| formula | system | method | remark | result |
|---|---|---|---|---|
| amorphous mixed oxide of indium, gallium and zinc in the atomic proportions 2:1:2 | O atom (bonded to 2 In and 1 Zn; 3.34 Å from the defect) at interstitial H (charge +1; as a hydroxyl; nearest metals In at 2.6 Å, Zn at 2.7 Å, In at 2.7 Å, In at 2.7 Å and In at 2.8 Å) | HSE06 on r²SCAN geometries | such values missed their lab check; a learned potential made the glass | ¹⁷O quadrupole coupling C_Q (eQV_zz/h) 4.56 MHz |
| non-crystalline In-Ga oxide of metal composition In:Ga = 3:1 | O atom (bonded to 1 In and 2 Ga at 1.83 to 2.27 Å), pristine, quenched model 3 | r2SCAN meta-GGA | such values missed their lab check; a learned potential made the glass | ¹⁷O quadrupole coupling C_Q (eQV_zz/h) 3.96 MHz; asymmetry parameter η of the electric field gradient tensor 0.71 |
| a-InGaZnO₄ (cooling rate 3 K/ps) | O atom (bonded to 2 Ga and 2 Zn; 3.62 Å from the defect) at interstitial H (charge +1; as a hydroxyl; nearest metals Zn at 2.4 Å, In at 2.7 Å, Zn at 2.9 Å, Ga at 3.0 Å and Zn at 3.0 Å) | r2SCAN meta-GGA | such values missed their lab check; a learned potential made the glass; includes a lasting rearrangement of the glass | ¹⁷O quadrupole coupling C_Q (eQV_zz/h) 4.75 MHz; asymmetry parameter η of the electric field gradient tensor 0.56 |
| amorphous mixed oxide of indium, gallium and zinc in the atomic proportions 2:1:1 | O atom (bonded to 1 In and 2 Ga; 2.82 Å from the defect) at an O vacancy holding two H (charge 0; as two H on metals; the missing O was bonded to 3 In and 1 Zn; nearest metals In at 2.0 Å, In at 2.2 Å, In at 2.3 Å, Zn at 3.1 Å and Ga at 3.6 Å) | HSE06 on r²SCAN geometries | such values missed their lab check; a learned potential made the glass | ¹⁷O quadrupole coupling C_Q (eQV_zz/h) 5.04 MHz |
| amorphous In-Ga oxide (In:Ga = 1:2) | O atom (bonded to 3 Ga; 2.85 Å from the defect) at an O vacancy (charge 0; the missing O was bonded to 4 Ga; nearest metals Ga at 1.8 Å, Ga at 2.1 Å, Ga at 2.3 Å, Ga at 2.3 Å and Ga at 3.2 Å) | r2SCAN meta-GGA | such values missed their lab check; a learned potential made the glass | ¹⁷O quadrupole coupling C_Q (eQV_zz/h) 6.97 MHz; asymmetry parameter η of the electric field gradient tensor 0.55 |
| amorphous In-Ga-Zn oxide (In:Ga:Zn = 3:1:2) | O atom (bonded to 3 In and 1 Zn at 1.96 to 2.18 Å), defect-free, quenched sample 6 | HSE06 on r²SCAN geometries | such values missed their lab check; a learned potential made the glass | ¹⁷O quadrupole coupling C_Q (eQV_zz/h) -0.92 MHz |
| amorphous mixed oxide of indium, gallium and zinc in the atomic proportions 4:1:1 | O atom (bonded to 2 In, 1 Ga and 1 Zn; 2.55 Å from the defect) at an O vacancy holding two H (charge 0; as two H on metals; the missing O was bonded to 3 In and 1 Ga; nearest metals In at 2.2 Å, In at 2.2 Å, In at 2.2 Å, Ga at 2.3 Å and In at 3.1 Å) | LAK on r²SCAN geometries | such values missed their lab check; a learned potential made the glass | ¹⁷O quadrupole coupling C_Q (eQV_zz/h) 4.03 MHz |
| amorphous In-Zn oxide (In:Zn = 1:2) | O atom (neighbours Zn at 2.02 Å (which has 4 O), Zn at 2.06 Å (4 O), Zn at 2.09 Å (4 O), In at 2.12 Å (5 O); 2.34 Å from the defect) at an O vacancy (charge +2; the missing O was bonded to 3 In and 2 Zn; nearest metals Zn at 2.2 Å, In at 2.4 Å, In at 2.4 Å, Zn at 2.4 Å and In at 2.6 Å) | LAK on r²SCAN geometries | such values missed their lab check; a learned potential made the glass | ¹⁷O quadrupole coupling C_Q (eQV_zz/h) 3.30 MHz; asymmetry parameter η of the electric field gradient tensor 0.59 |
| non-crystalline In-Ga oxide of metal composition In:Ga = 1:1 | O atom (bonded to 1 In and 2 Ga at 1.82 to 2.19 Å), pristine, quenched model 1 | HSE06 on r²SCAN geometries | such values missed their lab check; a learned potential made the glass | ¹⁷O quadrupole coupling C_Q (eQV_zz/h) 6.95 MHz |
| amorphous mixed oxide of indium, gallium and zinc in the atomic proportions 4:2:3 | O atom (bonded to 1 In, 1 Ga and 1 Zn; 3.12 Å from the defect) at an O vacancy holding one H (charge +1; as H on metal; the missing O was bonded to 3 In and 1 Zn; nearest metals In at 2.1 Å, In at 2.3 Å, Zn at 2.3 Å, In at 2.4 Å and Zn at 3.2 Å) | LAK on r²SCAN geometries | such values missed their lab check; a learned potential made the glass | ¹⁷O quadrupole coupling C_Q (eQV_zz/h) 4.98 MHz |
| amorphous In₂O₃ | O atom (bonded to 3 In at 2.03 to 2.11 Å), pristine, quenched model 2 | r2SCAN meta-GGA | such values missed their lab check; a learned potential made the glass | ¹⁷O quadrupole coupling C_Q (eQV_zz/h) 3.62 MHz; asymmetry parameter η of the electric field gradient tensor 0.62 |
| amorphous In-Ga-Zn oxide (In:Ga:Zn = 1:1:4) | O atom (bonded to 4 Zn; 3.07 Å from the defect) at an O vacancy holding one H (charge -1; as H on metal; the missing O was bonded to 1 In, 1 Ga and 2 Zn; nearest metals Zn at 1.6 Å, In at 1.6 Å, Zn at 2.1 Å, Zn at 2.4 Å and Ga at 2.9 Å) | LAK on r²SCAN geometries | such values missed their lab check; a learned potential made the glass; it may ionize in a larger cell; metals trap two of the electrons, and in HSE06 such forms are almost never as stable as charge +1 | ¹⁷O quadrupole coupling C_Q (eQV_zz/h) -2.41 MHz |
| amorphous mixed oxide of indium, gallium and zinc in the atomic proportions 5:1:3 | O atom (bonded to 1 In, 1 Ga and 1 Zn; to 2 In, 1 Ga and 1 Zn without the defect; 3.28 Å from the defect) at interstitial H (charge +1; as a hydroxyl; nearest metals Zn at 2.6 Å, In at 2.8 Å, Zn at 2.8 Å, In at 2.9 Å and Ga at 3.0 Å) | HSE06 on r²SCAN geometries | such values missed their lab check; a learned potential made the glass; includes a lasting rearrangement of the glass | ¹⁷O quadrupole coupling C_Q (eQV_zz/h) 4.77 MHz |
| amorphous mixed oxide of indium, gallium and zinc in the atomic proportions 2:1:3 | O atom (bonded to 3 Zn at 1.93 Å), pristine, quenched model 2 | HSE06 on r²SCAN geometries | such values missed their lab check; a learned potential made the glass | ¹⁷O quadrupole coupling C_Q (eQV_zz/h) -1.95 MHz |
| non-crystalline In-Zn oxide of metal composition In:Zn = 1:3 | O atom (bonded to 2 In and 2 Zn at 1.97 to 2.24 Å), pristine, quenched model 4 | LAK on r²SCAN geometries | such values missed their lab check; a learned potential made the glass | ¹⁷O quadrupole coupling C_Q (eQV_zz/h) -2.21 MHz |
| amorphous mixed oxide of indium, gallium and zinc in the atomic proportions 1:2:1 | O atom (bonded to 2 In and 1 Ga; 2.39 Å from the defect) at interstitial H (charge -1; as a hydroxyl; nearest metals Ga at 2.4 Å, In at 2.5 Å, Ga at 3.0 Å, In at 3.3 Å and Ga at 3.3 Å) | LAK on r²SCAN geometries | such values missed their lab check; a learned potential made the glass; metals trap two of the electrons, and in HSE06 such forms are almost never as stable as charge +1; includes a lasting rearrangement of the glass | ¹⁷O quadrupole coupling C_Q (eQV_zz/h) 5.40 MHz |